Computed values

Within PBEsol on r²SCAN geometries, interstitial Al in a bond-switching model of normal-density amorphous SiO₂ (q = 0, ensemble mean over amorphous models, lowest-energy site in each) (remark: not checked against measurements; the glass is a bond-switching model) is found to have a heat of solution relative to bulk Al of 2.00 eV and an E_sol vs. isolated Al atom of -1.81 eV.